Task: estimate the DFT-r2SCAN result for LaAuZnAl<sub>2</sub> intermetallic [I-4m2, #119].
Answer: atomic volume 20.6 A^3/atom

Task: estimate the SevenNet-0 (machine-learned potential) result for As1 Mg1 O3 [R-3, #148].
Answer: Voigt–Reuss–Hill shear modulus 65.04 GPa, VRH-averaged elastic modulus E 168.4 GPa, elastic modulus C<sub>11</sub> 239.1 GPa, elastic modulus C<sub>12</sub> 109.0 GPa, elastic modulus C<sub>13</sub> 82.54 GPa and elastic modulus C<sub>33</sub> 211.7 GPa

Task: estimate the HSEsol result for barium calcium zinc silicide (BaCaZn<sub>2</sub>Si<sub>2</sub>) [P-3m1, #164] (remark: without LO-TO splitting).
Answer: highest Γ-point phonon frequency 304 cm^-1

Task: estimate the rev-vdW-DF2 result for hafnium rhodium copper silicide (HfRhCuSi<sub>2</sub>) [I-4m2, #119].
Answer: N(E) within ~0.2 eV of E<sub>F</sub> 0.433 states/eV per atom